- wurtzite AlN (P63mc), Fe on Al's site, net spin 5 μB at charge 0 and 4 μB at charge -1: HSE (remark: such energies were too low in their lab check) vertical emission energy if radiative (electron capture at charge 0) 1.56 eV, vertical photoionization energy (electron release from charge -1) 2.94 eV, vertical emission energy if radiative (hole capture at charge -1) 2.66 eV, vertical photoionization energy (hole release from charge 0) 4.03 eV
- 4H-carborundum, H_i-O_C pair, cubic-like C lattice site (k), N↑ − N↓ = 0 at charge +1 and 1 at charge 0 (moments in μB), local-minimum but not lowest-energy structure at charge +1: DD-r2SCAN (remark: such values missed their lab check) vertical emission energy if radiative (electron capture at charge +1) 0.06 eV, vertical photoionization energy (electron release from charge 0) 1.00 eV, vertical emission energy if radiative (hole capture at charge 0) 2.51 eV, vertical photoionization energy (hole release from charge +1) 3.44 eV
- hexagonal lanthanum(III) oxide, N_O, net magnetization 1 μB (q = +4), 2 μB (q = +3), metastable geometry for q = +4: DD-r2SCAN (remark: may be a broken-symmetry spin state; one charge is never the lowest (negative U); such values missed their lab check) vertical emission energy if radiative (electron capture at charge +4) 4.22 eV
- gallium(III) phosphide, Ag_Ga, M_tot = 3 μ_B at q = +1, M_tot = 2 μ_B at q = 0: r²SCAN (remark: the spin is unsure; a lower electronic state was found; one charge would lose its carrier to a band; such energies were too low in their lab check) vertical emission energy if radiative (electron capture at charge +1) 1.81 eV
- monoclinic zirconium oxide (P2_1/c), Sb_Zr, M_tot = 0 μ_B at q = +1, M_tot = 1 μ_B at q = 0: r²SCAN (remark: one charge is never the lowest (negative U); the host also self-traps holes; such energies were too low in their lab check) vertical emission energy if radiative (hole capture at charge 0) 1.49 eV, vertical photoionization energy (hole release from charge +1) 3.96 eV
- carbon (Fd-3m), Co_C, M_tot = 0 μ_B at q = +1, M_tot = 1 μ_B at q = 0: DD-r2SCAN (remark: such values missed their lab check) vertical emission energy if radiative (electron capture at charge +1) 3.34 eV, vertical photoionization energy (electron release from charge 0) 3.87 eV, vertical emission energy if radiative (hole capture at charge 0) 1.72 eV, vertical photoionization energy (hole release from charge +1) 2.25 eV
- cubic yttrium(III) oxide (Ia-3), Ni_Y, 6-fold O-coordinated Y site, mean distance 2.28 Å, total magnetic moment 2 μB for q = -1 and 1 μB for q = -2, metastable configuration for q = -1: HSE (remark: the host also self-traps holes; such energies were too low in their lab check) vertical emission energy if radiative (hole capture at charge -2) 2.87 eV
- beta-Ga2O3 (C2/m), Ir on Ga's site, on the Ga site with 6 O neighbours at a mean 2.00 Å, net spin 2 μB at charge +2 and 1 μB at charge +1: HSE (remark: such energies were too low in their lab check) vertical emission energy if radiative (electron capture at charge +2) 2.37 eV, vertical photoionization energy (electron release from charge +1) 3.90 eV
- CuAu-type InGaAs2, Rh_Ga, M_tot = 1 μ_B at q = +1, M_tot = 2 μ_B at q = 0: DD-r2SCAN (remark: the spin is unsure; such values missed their lab check) vertical emission energy if radiative (electron capture at charge +1) 0.25 eV, vertical photoionization energy (electron release from charge 0) 0.49 eV, vertical emission energy if radiative (hole capture at charge 0) 0.16 eV, vertical photoionization energy (hole release from charge +1) 0.41 eV
- alpha-quartz silicon dioxide (P3_221), K_i-C_O pair, net magnetization 1 μB (q = +2), 2 μB (q = +1), metastable geometry for q = +1: DD-r2SCAN (remark: it has rearranged away from the named sites; such values missed their lab check) vertical emission energy if radiative (electron capture at charge +2) 2.38 eV, vertical photoionization energy (electron release from charge +1) 9.95 eV, vertical emission energy if radiative (hole capture at charge +1) 0.63 eV, vertical photoionization energy (hole release from charge +2) 8.20 eV
- tetragonal SrTiO3 (I4/mcm), Re on Ti's site, net spin 1 μB at charge +2 and 2 μB at charge +1: DD-r2SCAN (remark: depends on the cell's size; may include a distortion of the host itself; such values missed their lab check) vertical emission energy if radiative (electron capture at charge +2) 0.37 eV, vertical photoionization energy (electron release from charge +1) 2.24 eV, vertical emission energy if radiative (hole capture at charge +1) 1.51 eV, vertical photoionization energy (hole release from charge +2) 3.38 eV
- gallium(III) nitride, Zn_Ga-Li_Ga pair, M_tot = 2 μ_B at q = -1, M_tot = 1 μ_B at q = -2: HSE (remark: the pair isn't bound at some charges; such energies were too low in their lab check) vertical emission energy if radiative (electron capture at charge -1) 1.43 eV, vertical photoionization energy (hole release from charge -1) 1.78 eV
- monoclinic hafnium dioxide, H_i-Mg_Hf pair, net magnetization 1 μB (q = -2), 0 μB (q = -3), metastable geometry for q = -2: HISS (remark: one charge is never the lowest (negative U); the pair isn't bound at some charges; the host also self-traps holes; such values missed their lab check) vertical emission energy if radiative (hole capture at charge -3) 1.81 eV
- argutite (germanium oxide), N_O, net magnetization 1 μB (q = +4), 0 μB (q = +3), metastable geometry for q = +3: HISS (remark: it has rearranged away from the named sites; the same atoms are lower as another defect; one charge is never the lowest (negative U); such values missed their lab check) vertical emission energy if radiative (electron capture at charge +4) 1.77 eV, vertical photoionization energy (hole release from charge +4) 3.27 eV
- β-trisilicon tetranitride, O_i-P_Si pair, net magnetization 0 μB (q = +1), 1 μB (q = 0), metastable geometry for q = +1: r²SCAN (remark: it has rearranged away from the named sites; the pair isn't bound at some charges; one charge would lose its carrier to a band; such energies were too low in their lab check) vertical emission energy if radiative (electron capture at charge +1) 1.48 eV, vertical photoionization energy (hole release from charge +1) 3.51 eV
- hafnium zirconate (Pc), S_O, O site, 2 Hf + 2 Zr neighbours at a mean 2.19 Å, net moment 0 μB at charge +4 and 1 μB at charge +3, metastable form at charge +3: DD-r2SCAN (remark: it has rearranged away from the named sites; one charge is never the lowest (negative U); an unsure charge correction; the host also self-traps holes; such values missed their lab check) vertical emission energy if radiative (hole capture at charge +3) 0.31 eV, vertical photoionization energy (hole release from charge +4) 5.37 eV
- corundum (aluminium oxide), Au_Al, M_tot = 0 μ_B at q = +2, M_tot = 1 μ_B at q = +1: HISS (remark: such values missed their lab check) vertical emission energy if radiative (electron capture at charge +2) 5.55 eV, vertical photoionization energy (electron release from charge +1) 8.61 eV, vertical emission energy if radiative (hole capture at charge +1) 0.84 eV, vertical photoionization energy (hole release from charge +2) 3.89 eV
- rutile TiO2 (P42/mnm), F on O's site, net spin 0 μB at charge +1 and 1 μB at charge 0: HSE (remark: depends on the cell's size; the host also self-traps holes; such energies were too low in their lab check) vertical emission energy if radiative (hole capture at charge 0) 2.06 eV
- elemental silicon, S_Si-Pt_Si pair, M_tot = 0 μ_B at q = +2, M_tot = 1 μ_B at q = +1: HISS (remark: such values missed their lab check) vertical emission energy if radiative (electron capture at charge +2) 0.89 eV, vertical photoionization energy (electron release from charge +1) 1.17 eV, vertical emission energy if radiative (hole capture at charge +1) 0.25 eV, vertical photoionization energy (hole release from charge +2) 0.53 eV
- wurtzite BeO (P63mc), interstitial H, net spin 1 μB at charge 0 and 0 μB at charge -1: HISS (remark: one charge is never the lowest (negative U); such values missed their lab check) vertical emission energy if radiative (electron capture at charge 0) 2.72 eV, vertical photoionization energy (electron release from charge -1) 8.10 eV, vertical emission energy if radiative (hole capture at charge -1) 2.74 eV, vertical photoionization energy (hole release from charge 0) 8.13 eV
- gallium(III) arsenide, Vac_Ga-As_Ga pair, M_tot = 2 μ_B at q = +1, M_tot = 1 μ_B at q = 0: HSE (remark: the same atoms are lower as another defect; the spin is unsure; such energies were too low in their lab check) vertical emission energy if radiative (electron capture at charge +1) 1.08 eV, vertical photoionization energy (hole release from charge +1) 0.27 eV
- rutile stannic oxide, Fe_Sn, M_tot = 3 μ_B at q = +1, M_tot = 4 μ_B at q = 0: DD-r2SCAN (remark: such values missed their lab check) vertical emission energy if radiative (electron capture at charge +1) 2.26 eV, vertical photoionization energy (electron release from charge 0) 3.89 eV, vertical emission energy if radiative (hole capture at charge 0) 0.10 eV, vertical photoionization energy (hole release from charge +1) 1.73 eV